Within r²SCAN, SnGeSi2O8 (Cmm2) is found to have an E_f of -2.31 eV/atom.
Within PBE+D3(BJ), a sheet of WMo2S2Se4 (Cm) (1 layer) is found to have an average nearest-neighbor distance of 2.472 angstrom, a thickness between the outermost atoms of 3.384 angstrom, a length of lattice vector a of 3.243 angstrom and a b-axis length of 16.82 angstrom.
Within GGA-PBEsol, the Ti2GeSi3(001) surface (P2/c) (4.3 Å thin film) is found to have a γ_surf of 1.90 J/m2.
Within r²SCAN, the Cd3S2Se(010) surface (Imm2) (12.6 Å thin film) is found to have an average nearest-neighbor distance of 2.524 angstrom, a height difference between the highest and lowest nuclei in the film of 10.90 angstrom and a min. internuclear distance of 2.474 angstrom.
A neutral bromine-on-arsenic antisite in Sr3AsBr3 (Pm-3m) (28-atom supercell, elemental reference states) was studied in r²SCAN, where its E_f equals 1.40 eV.
Within r²SCAN, the W2MoGe2Si4(110) surface (Imm2) (9.3 Å thin film) is found to have an electronic density of states near the Fermi level (within about 0.2 eV) of 0.439 states/eV per atom.
Within HSE, a (100) slab of gallium oxide (Ga2O3) (roughly 12 Å in thickness, outermost Ga sites occupied by In) is found to have an electron affinity (EA) of 4.22 eV.
The (11-20) surface of MgZnSe2 (R3m) (12.2 Å film) was studied in PBEsol+D3(BJ), where its theoretical band gap E_g equals 2.08 eV.
the MgAl(001) surface (P2/m) (15.1 Å thin film) was studied in GGA-PBEsol, where its vacuum work function equals 3.75 eV.
WMoS2Se2 (Cm) was studied in PET-MAD-S 1.6+D3(BJ) (machine-learned potential), where its mean atomic volume equals 19.3 Å³/atom.
the PbSnS2(110) surface (Pmc21) (8.9 Å thin film) was studied in MACE-MPA-0 (machine-learned potential), where its γ_surf equals 0.23 J/m2.
hafnium germanate (HfGeO4) (Cmmm) was studied in GGA-PBE, where its ε(0) equals 21.9.
Within GGA-PBEsol, the MnCoSi(100) surface (Pnma) (5.6 Å thin film) is found to have a γ_surf of 2.54 J/m2.
Within GGA-PBE, a (11-20) slab of AlBN2 (roughly 7 Å in thickness, outermost N sites occupied by As) is found to have an average nearest-neighbor distance of 1.665 angstrom, a thickness between the outermost atoms of 7.732 angstrom and a distance from a substituted site to the nearest host atom in the film of 2.113 angstrom.
the Sr2Pb3(100) surface (P4/mbm) (12.6 Å thin film) was studied in r2SCAN+D3(BJ), where its electronic density of states near the Fermi level (within about 0.2 eV) equals 0.544 states/eV per atom.
Within r2SCAN+SOC, arsenic replacing silicon (site 1 of 4) in TiPt3Si4 (Pm) (1 out of 16) is found to have an electronic density of states near the Fermi level (within about 0.4 eV) of 0.457 states/eV per atom.
Mercury replacing gallium (site 1 of 4) in Ga6AsSb5 (Pmm2) (1 out of 12) was studied in DFT-LDA (remark: doubtful: it includes the strain energy of another functional's geometry), where its energy of substitution equals 0.74 eV.
the Ga3AlAs4(010) surface (Cm) (4.1 Å thin film) was studied in HSE06@PBE, where its theoretical band gap E_g equals 2.29 eV. Experimentally, Ga0.75Al0.25As (alloy, F-43m) has a band gap of 1.81 eV (film, 300 K, direct, reflectivity).
A (10-10) slab of ruthenium (Ru) (roughly 9 Å in thickness, outermost Ru sites occupied by Co) was studied in DFT-LDA, where its electronic density of states near the Fermi level (within about 0.2 eV) equals 1.303 states/eV per atom, its degree of spin polarisation around E_F equals 3.12 % and its maximum spin magnetic moment on a single atom equals 0.967 μB.
Within GGA-PBE, the SiSn(10-10) surface (P63mc) (H-terminated 3.7 Å slab) is found to have an electron affinity (EA) of 3.47 eV.
A neutral vacancy on the sulfur sublattice (site 3 of 3) in ZrSnS3Se (P3m1) (24-atom supercell, elemental reference states) was studied in DFT-LDA (remark: doubtful: it includes the strain energy of another functional's geometry), where its E_f equals 1.91 eV.
The neutral zirconium self-interstitial in ZrPtGe2 (Pmn21) (32-atom supercell, elemental reference states) was studied in GGA-PBEsol, where its E_f equals 1.07 eV.
Within SevenNet-0 (machine-learned potential), a neutral Ta vacancy in TaNbC2 (R-3m) (28-atom cell, from the pure elements) is found to have an E_f of 3.51 eV.
TaMnFe4 (P63mc) was studied in GGA-PBEsol, where its electronic density of states near the Fermi level (within about 0.4 eV) equals 1.228 states/eV per atom, its degree of spin polarisation around E_F equals -7.84 % and its maximum spin magnetic moment on a single atom equals 3.000 μB.
Within WC, the TiSi2-type titanium digermanide(100) surface (11.2 Å thin film) is found to have an electronic density of states near the Fermi level (within about 0.2 eV) of 0.634 states/eV per atom.
SrCaMoWO8 (I-4) was studied in SevenNet-l3i5 (machine-learned potential), where its arithmetic mean of the Voigt and Reuss shear moduli equals 27.40 GPa, its Young's modulus E in the Hill approximation equals 72.17 GPa, its elastic constant C11 equals 112.8 GPa, its elastic constant C12 equals 50.87 GPa, its elastic constant C13 equals 42.52 GPa and its elastic constant C33 equals 96.31 GPa.
A neutral molybdenum-on-titanium antisite (site 3 of 3) in Ti3MoSi4 (Pmmm) (-1.5% biaxial strain in the (010) plane of the ordered structure, 32-atom supercell, referenced to the pure elements) was studied in GGA-PBE (remark: doubtful: it includes the strain energy of another functional's geometry), where its E_f equals 1.24 eV.
Within revPBE, the neutral sodium self-interstitial in Na3Ag2Cl5 (Immm) (30-atom supercell, elemental reference states) (remark: doubtful: it includes the strain energy of another functional's geometry) is found to have an E_f of 0.66 eV.
A neutral vacancy on the germanium sublattice in SnGeSi6 (R3m) (32-atom supercell, elemental reference states) was studied in r²SCAN, where its E_f equals 2.72 eV.
Within GGA-PBEsol, the B2 cobalt aluminide(110) surface (Pm-3m) (10.0 Å thin film) is found to have an average nearest-neighbor distance of 2.422 angstrom, a height difference between the highest and lowest nuclei in the film of 8.232 angstrom and a min. internuclear distance of 2.380 angstrom.
Within rev-vdW-DF2, the wurtzite indium antimonide(11-20) surface (P63mc) (9.2 Å thin film) (remark: doubtful: it includes the strain energy of another functional's geometry) is found to have a γ_surf of 0.42 J/m2.
Within GGA-PBEsol, the Ta2W2Mo(010) surface (Cm) (9.0 Å thin film) is found to have a vacuum work function of 4.77 eV.